Calculated properties

Formula  Space group  Method  Remark  Mixing energy relative to Be5CdTe6 and Mg5CdTe6 in the P31m structure [meV atom⁻¹]
Mg3Be2CdTe6  Cm  TPSS  doubtful: it includes the strain energy of another functional's geometry  38.79